Calculated properties

Compound, Space group, Case, Functional, Result
C15H11Cl2NO4, "P-1, No. 2", -, r2SCAN+rVV10, theoretical bandgap 1.9 eV
Ti2Rh5ZnB2, P4/mbm, -, r2SCAN, density of electronic states at εF 0.24 per eV per atom
CaAu2, Imma, -, r2SCAN, elastic tensor component C44 15.1 GPa; elastic tensor component C55 16.5 GPa; elastic tensor component C66 18.8 GPa
MgAgBi, R3m, -, r2SCAN+rVV10, average net Bader charge per Mg atom 1.55 e; average net Bader charge per Ag atom -0.83 e; average net Bader charge per Bi atom -0.72 e
ScRbAs2O7, "P21/c, No. 14", -, HSE06, theoretical bandgap 5.8 eV
CrMoB, "Pnma, No. 62", -, r2SCAN, mean Bader atomic volume of molybdenum 13.1 Å3; mean Bader atomic volume of chromium 9.4 Å3; mean Bader atomic volume of boron 9.5 Å3
CuGe2Se4, P-42m, -, r2SCAN+rVV10, mean Bader atomic volume of copper 15.0 Å3; mean Bader atomic volume of germanium 17.8 Å3; mean Bader atomic volume of selenium 29.1 Å3
RuCoNaCl6, "C2, No. 5", -, HSE06, magnitude of the largest Co magnetic moment within atomic spheres 2.68 μB; magnitude of the largest Ru magnetic moment within atomic spheres 0.74 μB
GaMgLa3Se7, "P63, No. 173", -, r2SCAN+rVV10, formation energy -1.9 eV atom⁻¹
RuMnTaSi, "F-43m, No. 216", -, r2SCAN, elastic tensor component C11 474 GPa; elastic tensor component C12 174 GPa; elastic tensor component C44 126 GPa
NaFeCl4, P212121, -, HSE06, magnitude of the largest Fe magnetic moment within atomic spheres 3.94 μB; magnitude of the largest Cl magnetic moment within atomic spheres 0.15 μB
Ca4Pt, Pm-3m, -, r2SCAN, reflectance at a wavelength of 450 nm 50 %; reflectance at a wavelength of 550 nm 67 %; reflectance at a wavelength of 633 nm 70 %; reflectance at a wavelength of 650 nm 71 %
RhCrO4, "Cmmm, No. 65", -, r2SCAN+U, elastic tensor component C44 149 GPa; elastic tensor component C55 104 GPa; elastic tensor component C66 30.2 GPa
BiAu5Ag6, "Cmmm, No. 65", -, r2SCAN, EFG Vzz (Bi) -19.5 ×10²¹ V/m²; EFG asymmetry parameter η at the Bi site 0.34; size of the Bi NMR quadrupolar coupling CQ 199 MHz; highest Bi NQR frequency 32.8 MHz
SnPd4Sb, "C2/m, No. 12", -, r2SCAN, "hyperbolic spectral bandwidth Δ(ħω) 0.00 eV; mean ε2 over 800–2500 nm (interband only, no Drude term) 31"
Fe21Mn2B6, "Fm-3m, No. 225", -, r2SCAN, magnetization M 1.5 μ_B/atom
Sc4AgGa12, Im-3m, -, r2SCAN, elastic tensor component C11 137 GPa; elastic tensor component C12 60.4 GPa; elastic tensor component C44 40.9 GPa
NH4Cu(HSeO3)2Cl, Pnma, -, r2SCAN, electron mass parallel to the a-axis 7.4 m₀
Rb3H2I3, "P-1, No. 2", -, r2SCAN+rVV10, hole effective mass at 8 degrees from the crystallographic a direction 0.91 m₀; mh* (17° from b*) 4.7 m₀; out-of-plane hole effective mass (⊥ ab) 6.6 m₀
UKSe3S, "P21/m, No. 11", -, HSE06, theoretical direct band gap 1.67 eV
RhVTa2, "P4/mmm, No. 123", -, r2SCAN, size of the spin moment per vanadium atom with spin-orbit interaction included 0.36 μB; net spin moment with SOC 0.30 μB per formula unit
Sc2SiSb, "Cmcm, No. 63", -, r2SCAN, ρλ figure of merit along the worst transport axis 81.3 ×10⁻¹⁶ Ω m²
Fe3Zn22, C2/m, -, r2SCAN, magnetization M 0.2 μ_B/atom
Sn2Ni2VSc, "Pmn21, No. 31", 119Sn Mössbauer parameters, r2SCAN, ⟨δ⟩ relative to CaSnO3 or SnO2 1.56 mm/s
IrW2B2, "P4/mbm, No. 127", -, r2SCAN, formation energy -0.3 eV atom⁻¹
V4FeCuO12, "C2, No. 5", -, r2SCAN+U shifted to the HSE06 gap, theoretical E_onset − Eg 0.03 eV; direct optical absorption onset E_onset at 10 μm⁻¹ 1.55 eV; direct absorption coefficient at 589 nm 19 per μm; η_max of an ideal 0.5 μm thick solar cell (direct transitions only) 32.1 %
GeSbP, Pm, -, r2SCAN + SOC, r²SCAN bandgap including SOC 0.24 eV
Bi2CdCs4, "R-3m, No. 166", -, HSE06, theoretical direct band gap 1.19 eV; theoretical fundamental gap including spin–orbit effects 0.73 eV; theoretical minimum direct band gap with spin-orbit coupling 0.73 eV
GaCu2NiLa, "Imm2, No. 44", -, r2SCAN, number of 3d electrons per copper atom in filled states 9.7; EF-referenced center of mass of the occupied Cu 3d partial DOS -3.18 eV; number of 4s electrons per gallium atom in filled states 1.3; EF-referenced center of mass of the occupied Ga 4s partial DOS -6.56 eV; number of 4p electrons per gallium atom in filled states 2.5; EF-referenced center of mass of the occupied Ga 4p partial DOS -2.96 eV
ZnRu2Zr3, "P4/mmm, No. 123", -, r2SCAN, "unscreened Drude plasma energy 2.90 eV; minimum principal-axis bare plasma energy ħω_p,min 2.44 eV; energy of the lowest plasmon mode 14.69 eV; solar absorptance αs (opaque) 43 %; T_lum (film thickness 10 nm) 20 %; hyperbolic spectral bandwidth Δ(ħω) 0.00 eV"
BeNa2F4, "P21/c, No. 14", -, HSE06, theoretical bandgap 9.2 eV
IrFeYO6, "P-31c, No. 163", 193Ir Mössbauer parameters, r2SCAN, "δIS (Ir, rel. to Ir metal) 0.68 mm/s"